Calculated properties

baddeleyite-type hafnium(IV) oxide, Au substituting for Hf (Au_Hf), M_tot = 0 μ_B at q = -3, M_tot = 1 μ_B at q = -4
functional: r²SCAN
remark: it has rearranged away from the named sites; one charge is never the lowest (negative U); the host also self-traps holes; such energies were too low in their lab check
vertical emission energy if radiative (hole capture at charge -4): 2.69 eV

wurtzite gallium mononitride, missing Ga atom (v_Ga), spin-polarized, total moment 0 μB at charge state +1 and 1 μB at charge state 0, not the lowest-energy structure but a metastable one at charge state 0
functional: HISS
remark: the spin is unsure; may be a broken-symmetry spin state; such values missed their lab check
vertical emission energy if radiative (electron capture at charge +1): 2.06 eV
vertical photoionization energy (electron release from charge 0): 3.51 eV
vertical emission energy if radiative (hole capture at charge 0): 0.55 eV
vertical photoionization energy (hole release from charge +1): 2.00 eV